When CaYMoO₄ (Imma) is calculated with r2SCAN+U, the volume is 15 Å³/atom.
When Fe2Se3S (Pm) is calculated with r2SCAN+rVV10, the volume is 16 Å³/atom.
When TlPt₂Se₃ (R3̄m) is calculated with r2SCAN+rVV10, the volume is 24 Å³/atom.
When CsTi₂BrCl₄ (Cmmm) is calculated with r2SCAN+U+rVV10, the volume is 28 Å³/atom.